crystal & case & method & d(C–H) [Å] & d(C–Si) [Å] & vertical distance above the highest heavy atom of the adsorbate-free surface [Å] \\
\hline
bare monoclinic HfO2(-111) & C atom (bonded to 3 H and Si; one of 3 alike) of intact adsorbed SiMe3(OMe), coverage 0.76 per nm² & r2SCAN+rVV10 & 1.09 & 1.86 & 3.7 \\